Simulation summary

Au$_{2}$Ga$_{2}$MgSr (P-3m1, trigonal)
functional: DFT (PBEsol)
elastic modulus C$_{33}$: 92.82 GPa
elastic modulus C$_{44}$: 23.97 GPa
isotropic Poisson ratio (VRH): 0.296
isotropic aggregate V$_{P}$: 3.658 km s⁻¹
transverse elastic wave velocity in the polycrystal: 1.970 km s⁻¹
Θ$_{D}$ (elastic): 237.4 K

Zn5Cu4 (I4/mmm), on the lattice of Au5Cu4
functional: DFT (PBEsol)
remark: without LO-TO splitting
highest optical phonon frequency at Γ: 144 cm⁻¹

SrCaO2 (P4/mmm)
functional: DFT (PBEsol)
energy per atom referenced to the R-3m structure: 24.06 meV/atom

zirconium(IV) oxide (ZrO$_{2}$) (C2/m, monoclinic)
functional: DFT (r2SCAN)
mean first-shell distance ⟨R⟩ for the Zr site: 2.095 Å

ordered MgP$_{0.5}$As$_{1.5}$ (Cmc2$_{1}$, orthorhombic)
functional: N12
cell volume per atom: 23.7 Å^3/atom

AsAuKRb (P2$_{1}$/m, monoclinic)
functional: optB86b-vdW
cell volume per atom: 30.5 Å^3/atom

Ba$_{2}$CuFO$_{2}$ (R-3m, rhombohedral), +2% biaxial strain parallel to (0001), zero out-of-plane strain
functional: TASK
calculated minimum direct energy gap: 3.157 eV

AlBGaInSb$_{4}$ (I-4, tetragonal)
functional: rev-vdW-DF2
remark: doubtful: the gap is so narrow that the bands may be inverted
directionally averaged hole effective mass (harmonic mean): 0.048 m₀

HKO$_{2}$Si (Cmcm, orthorhombic)
functional: hybrid DFT (HSE06)
calculated VBM–CBM gap: 6.09 eV

ZnSnS3 (R-3)
functional: DFT-LDA
remark: doubtful: it includes the strain energy of another functional's geometry
formation energy: -0.57 eV per atom

BaSrCdSb2 (Cm)
functional: DFT (PBEsol)
remark: doubtful
static dielectric constant κ: 18.8

SrCdZn2In (Imm2)
functional: DFT (r2SCAN)
ρ(300 K): 18.9 μΩ cm

CGe$_{4}$Si (P3m1, trigonal), at 1.5 GPa
functional: vdW-DF3-opt2
cell volume per atom: 18.6 Å^3/atom

H₄PbNCl₃ (R3, No. 146), [11̄00], [0001] shear strain component = +3.38%
functional: HSE06+BSE
real part of the complex refractive index at 589 nm with excitonic effects: 2.264

As$_{5}$In$_{7}$PSb (R3m, rhombohedral)
functional: PET-OMat-S (machine-learned potential)
cell volume per atom: 30.1 Å^3/atom

Ba$_{2}$MgS$_{3}$ (P-3m1, trigonal), keeping the Sr$_{2}$MgS$_{3}$ lattice
functional: DFT (r2SCAN)
remark: without LO-TO splitting
highest optical phonon frequency at Γ: 332 cm⁻¹